[HSE06 with r2SCAN's spin-orbit shift] WTeS on HfSe2: computed bandgap of HfSe2 = 1.13 eV, computed bandgap of WTeS = 1.65 eV
[HSE06 with r2SCAN's spin-orbit shift] bilayer with TiNBr on top of CdPSe3: computed bandgap of CdPSe3 = 2.37 eV, computed bandgap of TiNBr = 1.60 eV